Simulation summary

chlorine-on-oxygen substitutional defect in InGaZnO4 (amorphous), n-type limit (E_F at the CBM), references ½Cl2 and ½O2 / HSE06 (relaxed in HSE06) (remark: a learned potential made the glass; not checked against measurements; some of its traps are shallow in r2SCAN, and may ionise in a larger cell) / SD of E_form over sites (charge state -1): 0.64 eV
methylated amorphous SiO2 (a model of SiOCH), with 2.8 Si-CH3 and 1.4 OH per nm², reaction PH2(tBu) → C4H10P* + H* (by P-H scission, with the H going to the surface's O, opening one of the surface's Si-O bonds; PH2(tBu) = (tert-butyl)phosphine), 1.45 nm² cell, gas at 10 Pa / transition-state theory on r²SCAN+rVV10 (remark: this method missed its lab check on sticking probabilities; one patch of a glass that a learned potential made; the slab may have a lower form; with estimated vibrations) / log₁₀ of the Arrhenius prefactor for the surface reaction starting from the adsorbed state, in s⁻¹, at 250 °C: 11.2 / common logarithm of the forward reaction rate coefficient (per second, from the adsorbed state) at 250 °C: -17.4